- CsNiPdF5 (space group Imma, No. 74): r2SCAN+U 11 component of the elastic stiffness tensor in Voigt notation 45.7 GPa, 12 component of the elastic stiffness tensor in Voigt notation 42.2 GPa, 13 component of the elastic stiffness tensor in Voigt notation 27.1 GPa, 22 component of the elastic stiffness tensor in Voigt notation 129 GPa, 23 component of the elastic stiffness tensor in Voigt notation 49.7 GPa, 33 component of the elastic stiffness tensor in Voigt notation 95.2 GPa
- Hf2Zr3Zn3 (space group Immm): DFT (r2SCAN) 44 component of the elastic stiffness tensor in Voigt notation 12.9 GPa, 55 component of the elastic stiffness tensor in Voigt notation 55.7 GPa, 66 component of the elastic stiffness tensor in Voigt notation 48.6 GPa
- MgTi2CoIr2Al2 (space group P-4m2, No. 115): DFT (r2SCAN) 11 component of the elastic stiffness tensor in Voigt notation 328 GPa, 12 component of the elastic stiffness tensor in Voigt notation 76.3 GPa, 13 component of the elastic stiffness tensor in Voigt notation 138 GPa, 33 component of the elastic stiffness tensor in Voigt notation 236 GPa, 44 component of the elastic stiffness tensor in Voigt notation 134 GPa, 66 component of the elastic stiffness tensor in Voigt notation 54.8 GPa
- Sc2Pd6B (space group Fm-3m, No. 225): DFT (r2SCAN) (remark: elastically unstable) 11 component of the elastic stiffness tensor in Voigt notation 218 GPa, 12 component of the elastic stiffness tensor in Voigt notation 137 GPa, 44 component of the elastic stiffness tensor in Voigt notation -14.4 GPa